Compound, Symmetry, System, Functional, Remark, Result
a-In-Ga-O (cation ratio In:Ga = 1:5), -, "In atom (with a share of the trapped electrons; neighbours O at 2.14, 2.31, 2.38, 2.38 and 2.39 Å; nearest metal Ga at 2.66 Å; 1.99 Å from the defect) at an O vacancy (charge 0; the missing O was bonded to 1 In and 2 Ga; nearest metals Ga at 1.4 Å, In at 2.0 Å, Ga at 2.7 Å, Ga at 2.9 Å and Ga at 3.3 Å)", HSE06 ΔSCF on r2SCAN geometries, not checked against measurements; a learned potential made the glass, indium 3d core-level binding energy minus its mean value in the film without defects -0.39 eV
"AbC/BcA-stacked HfSSe over HfS2 (S, Hf and Se planes from the bottom up)", -, "sites lettered from the bottom, anions in capitals, strained to a common lattice", optB86b-vdW, not checked against measurements, Ev vs. top-surface vacuum level -5.782 eV; energy of the conduction band bottom with the top-side vacuum level set to zero -5.359 eV
"(Mg, Si) co-doped layered hexagonal AlN with 16.7% Mg and 16.7% Si on the cation sites, layers held flat", -, "clamped to the wurtzite phase's (0001) plane at +2% biaxial strain, one quasi-random Al32Mg8Si8N48 cell", r2SCAN+rVV10, -, mean Bader net atomic charge on aluminum 2.53 e; mean Bader net atomic charge on magnesium 1.70 e; mean Bader net atomic charge on silicon 3.17 e; mean Bader net atomic charge on nitrogen -2.50 e
non-crystalline In–Ga–Zn oxide with [In]:[Ga]:[Zn] = 2:1:3, -, "O atom (bonded to 2 In, 1 Ga and 1 Zn; 3.84 Å from the defect) at interstitial H (charge +1; as a hydroxyl; nearest metals Zn at 2.4 Å, Ga at 2.4 Å, In at 2.4 Å, Zn at 2.6 Å and In at 2.7 Å)", r2SCAN meta-GGA, such values missed their lab check; a learned potential made the glass; includes a lasting rearrangement of the glass, NQCC C_Q for ¹⁷O 2.53 MHz; electric field gradient asymmetry parameter 0.61
GaMe3 adsorbed on bare 4H-SiC(11-20), -, "coverage 0.93 per nm², intact", rev-vdW-DF2//r2SCAN+rVV10, "the same calculation in r2SCAN+rVV10 missed its lab check; partly dissociated, with a bond stretched by over 18%; at best metastable, as a reacted form is lower in r2SCAN+rVV10", adsorbate binding energy Eb (more negative = stronger binding) -2.34 eV
"GaN:Zr (P6_3mc, N_Zr = 6.1×10²⁰ cm⁻³, substitutional on 1.39% of the Ga sublattice)", -, "periodic array of neutral dopants, at the undoped r2SCAN lattice, no spin-orbit coupling", r2SCAN meta-GGA, not checked against measurements, "scattering potential of the dopant for conduction electrons (product of cell volume and r.m.s. matrix element, wave vector change 0.40 Å⁻¹, 0.65 eV from the band edge) 41 eV Å³"
gaseous HfCl3(NMe2), -, name: trichloro(dimethylamido)hafnium, binary-encounter-Bethe (BEB) theory on G0W0 levels//ωB97X-D3(BJ), not checked against measurements, total ionization cross section at an incident electron energy of 70 eV 22.5 Å²; total ionization cross section at an incident electron energy of 100 eV 21.7 Å²; total ionization cross section at an incident electron energy of 200 eV 16.9 Å²; total ionization cross section at an incident electron energy of 500 eV 9.79 Å²; total ionization cross section at an incident electron energy of 1000 eV 5.90 Å²
dissociation of adsorbed SiCl2N(CH3)2 to adsorbed N(CH3)2 and SiCl2 on Si-terminated HfSi(210) (lattice constants b < c < a), -, -, harmonic transition-state theory on RPBE//rev-vdW-DF2, -, "log10 of the forward rate constant in s⁻¹ at 200 °C 7.8; log10 of the forward rate constant in s⁻¹ at 300 °C 8.8; log10 of the forward rate constant in s⁻¹ at 400 °C 9.5; log10 of the reverse rate coefficient in s⁻¹ per surface site at 300 °C, for unit coverages of the reacting species 9.1"
the gas-phase dissociation Zr(OMe)3(OSiMe3) → Zr(OMe)2(OSiMe3) + OCH3, -, -, PBE0-D3(BJ)//ωB97X-D3(BJ), not checked against measurements, dissociation energy at 0 K 4.69 eV
wurtzite ZnO, P63mc, "Pb on Zn's site, in its lowest form at each charge", DD-r2SCAN, not checked against measurements, "lowest eigenvalue of the elastic dipole tensor in charge state 0 (positive for lattice expansion) 12.9 eV; P2 (q = 0), elastic dipole tensor eigenvalue with P1 ≤ P2 ≤ P3 (positive for expansion) 12.9 eV; elastic dipole tensor, max. principal value (q = 0, > 0 for expansion) 13.9 eV"
(0001)-oriented LaF3 surface, -, "ligand transfer F* + Zn(CH3)2 → CH3* + ZnF(CH3), which hands CH3 to a top La atom (originally bonded to 9 F), 1.33 nm² cell", RPBE//r2SCAN+rVV10, r2SCAN+rVV10 missed its lab check on barriers; a lower path may exist; the ligand ends on another atom, overall barrier including desorption (largest rise from any state to a later one) 2.01 eV
alpha-Al2O3, R-3c, "interstitial Mo, charge +1, spin 1/2, about Ci symmetry, nucleus: Al with 6 O at 1.80 to 2.17 Å and 1 Mo at 2.26 Å, 2.26 Å from the atom with the most spin, mean of 2 alike", HSE06 hybrid DFT, the isotropic part lacks core polarization, principal ²⁷Al hyperfine coupling of smallest magnitude -23.1 MHz; aluminum-27 A-tensor principal value ranked second by magnitude -25.0 MHz; principal ²⁷Al hyperfine coupling of largest magnitude -25.4 MHz
(101) surface of α-cristobalite (SiO2) with 4.9 F nm⁻², -, "one impact of a neutral 25 eV Ar atom, incident along the normal, on a line that passes 0.67 Å from F 0.9 Å above the top and 1.21 Å from Si 0.6 Å below the top, slab at 0 K", RPBE on r2SCAN geometries, "not checked against measurements; one trajectory, not a mean", "net impact-induced energy change after slab relaxation, counting departed species at rest and taking the unimpacted slab plus free projectile as zero 3.18 eV"
"indium and lutetium co-doped zinc blende AlN, 4.17 at.% In and 4.17 at.% Lu on the cation sublattice", -, "stress-free, one quasi-random Al44In2Lu2N48 cell", HSE06 on r2SCAN+rVV10 geometries, this method missed its lab check, calculated electronic band gap (counting any defect levels) 4.27 eV
RuAl, Pm-3m, "interstitial N, CsCl type structure, 108-site supercell", r2SCAN meta-GGA, -, QTAIM atomic charge q(N) -1.69 e; shortest N-Al interatomic distance 1.82 angstrom; coordination number of N 6; Ω_rel 7.2 Å³; lowest eigenvalue of the elastic dipole tensor 7.2 eV; intermediate principal value of the double-force tensor 7.2 eV
a 6-layer stack of BN in Ab Ca Ab Ca Ab Bc stacking, -, "sites lettered from the bottom, anions in capitals", DFT-LDA, not checked against measurements; the LDA lacks long-range dispersion, areal binding energy per interlayer interface 10.30 meV Å⁻²
HBr* → Br* + H* bond scission on Si-terminated Mo3Si (110) pre-covered with 7.4 Br nm⁻², -, 1.35 nm² cell, optB88-vdW//rev-vdW-DF2, "the same calculation in rev-vdW-DF2 missed its lab check on clean surfaces' barriers; the layer rearranges into a higher form than its reference, and a lower one may exist; it binds differently on the clean surface", ΔETS relative to the clean surface (gas-phase reference for both) 1.19 eV
amorphous SiCN:H with a hydrogen content of 21 at.% (simulation cell Si46N32C26H28), -, "reaction Si-H + H2 → Si-H + H2 of one molecule with one Si-H bond, at one 1.47 Å bond picked for a low transition state, with the attacked Si bonded to 1 H, 2 N and 1 C, and the leaving H to 1 Si", r2SCAN+rVV10, not checked against measurements; the glass is a bond-switching model; this glass's gap and easiest reactions may be those of defects, insertion energy of the intact molecule from the gas phase to a site beside the bond in the empty glass 0.87 eV
dissociation of adsorbed (CH3)2NNH2 into adsorbed CH3N(CH2)NH2 and H on CH2CHCH2-precovered Ir(111) (2.9 CH2CHCH2 per nm²), -, 1.03 nm² cell, harmonic transition-state theory on rev-vdW-DF2, "this method missed its lab check on clean surfaces' barriers; the layer rearranges into a higher form than its reference, and a lower one may exist; may be too fast, as any rise to the separated fragments isn't counted", log10 of the forward rate constant in s⁻¹ at 200 °C 8.5; log10 of the forward rate constant in s⁻¹ at 300 °C 9.4; log10 of the forward rate constant in s⁻¹ at 400 °C 10.0
zincblende ZnSe, -, "Al atom occupying a Zn lattice site (Al_Zn), charge +1, no free-carrier scattering", HSE06 (partly with r2SCAN force constants) + T-matrix and Boltzmann transport, the same calculation in r2SCAN missed its lab check on dopants that give free carriers; the defect's scattering is probably a little low, defect concentration nd that lowers κL by 10% at 300 K 6.7e+19 per cm³
B interstitial at the Al-terminated θ-CuAl2(001)–Ta-terminated WC-type TaN(0001) coincidence interphase boundary, -, "one solute atom per 1.08 nm², matched at 3:15 surface cells, rotated by 15°, TaN strained by 0.1% and -3.7%", RPBE, "not checked against measurements; an idealized interface, with no sites tried inside the TaN", ground-state-site segregation energy from an interstitial site in bulk CuAl2 (negative if energetically favourable) -0.57 eV
Pt, Fm-3m, Ca on Pt's site at the coherent twin boundary on (111), r2SCAN meta-GGA, this method missed its lab check, Δγ per 1% of sites (dilute random solution estimate) -7.8 mJ/m²
non-crystalline In–Ga–Zn oxide with [In]:[Ga]:[Zn] = 3:1:1, -, "O atom (bonded to 3 In and 1 Zn at 1.90 to 2.35 Å), defect-free, quenched sample 7", r2SCAN meta-GGA, "such values missed their lab check; a learned potential made the glass; the sign means little, as η is near 1", NQCC C_Q for ¹⁷O 3.15 MHz; electric field gradient asymmetry parameter 0.96
"Tl-substituted InGaZnO4 (R3m, 11.1% of the Zn sublattice, 1.4×10²¹ cm⁻³)", -, "crystal with Ga and Zn in separate layers, periodic array of neutral dopants, at the undoped r2SCAN lattice, no spin-orbit coupling", TASK on r2SCAN geometries, not checked against measurements; its carriers are neither clearly free nor bound, supercell magnetic moment per dopant atom 0.81 μB; Tl magnetic moment 0.24 μB; magnetic moment on the neighbours of Tl 0.29 μB